We ran r²SCAN on intermetallic Fe6Ga2Al (space group P-3m1) and found that its ρ_calc is 7.47 g cm⁻³, its formation energy with respect to competing phases is 85 meV atom⁻¹, its atomisation energy per atom is 4.21 eV/atom and its density of states at the Fermi level is 0.91 per eV per atom.

We ran r²SCAN on the lead titanium oxide Pb3Ti2O7 (space group I4/mmm) and found that its ρ_calc is 8.63 g cm⁻³, its formation energy with respect to competing phases is 67 meV atom⁻¹ and its atomisation energy per atom is 5.40 eV/atom.

We ran r2SCAN+rVV10 on LuBiTe3 (space group R3m) and found that its ρ_calc is 7.57 g cm⁻³, its formation energy with respect to competing phases is 23 meV atom⁻¹ and its atomisation energy per atom is 3.82 eV/atom.

When double perovskite Ba2ScNbO6 is calculated with r²SCAN, the ρ_calc is 6.04 g cm⁻³, the formation energy with respect to competing phases is -88 meV atom⁻¹ and the atomisation energy per atom is 6.58 eV/atom.